PBEsol predicts that tantalum diboride in Pmmn has an E_form of -0.32 eV atom⁻¹. As measured, TaB2 (hexagonal, P6/mmm) has a formation enthalpy of -209.2 kJ/mol (298 K). optB88-vdW gives In3GaN2SbP in Cm a mean density of states in a window of roughly ±0.2 eV centred on EF of 0.117 states/eV per atom. SOGGA11 gives SnGeTiO₆ in P312 a bulk modulus B of 181 GPa. rev-vdW-DF2 gives aluminum monotelluride in R3̄m ((0001)-plane biaxial strain: +1.5%, cell clamped out of plane) an E(ε) − E(0) of 3.643 meV/atom and an average in-plane stress (σxx + σyy)/2 (tensile > 0) of 1.198 GPa. PBEsol predicts that SnNiPtSc in F4̄3m has a C44 of 65.14 GPa, a direction-averaged Drude plasma frequency of 4.506 eV, a mean ρ0 × λ over crystal directions of 11.72 10⁻¹⁶ Ω m² and a νH of 0.411. optPBE-vdW predicts that In₅PtCa in P4/mmm has an E_form of -0.39 eV atom⁻¹. SCAN+rVV10 gives PtTi₃ in Pm3̄n an E_form of -0.87 eV atom⁻¹. r²SCAN gives Rb2TlRhF6 in Fm-3m a lowest optical-branch frequency at the BZ center (negative for an imaginary mode) of -70.00 cm^-1. r²SCAN predicts that AlNb₅ in Cmmm has a calculated E_gap of 0.00 eV. PBEsol gives Sr2Ag3In in Cm a cell volume per atom of 25.6 Å^3/atom. vdW-DF2 gives Sb₂S₂Te in C2/m a cell volume per atom of 30.6 Å^3/atom. r²SCAN gives MoKLiSe₄ in I4̄ a calculated E_gap of 1.56 eV. r²SCAN gives Al₂SeS in P2/m an electron effective mass of 1.18 m_e. r²SCAN predicts that GaCuMg₂Se₄ in I4̄2m (ε_[110] = +0.8%, uniaxial) (remark: without LO-TO splitting) has a highest optical phonon frequency at Γ of 302 cm^-1. PBE0-1/3 gives MgSrAsBr in P4/nmm (lattice fixed to that of BaMgAsBr) a calculated E_gap of 2.82 eV. SevenNet-l3i5 (machine-learned potential) predicts that yttrium hafnate pyrochlore has a cell volume per atom of 13.2 Å^3/atom.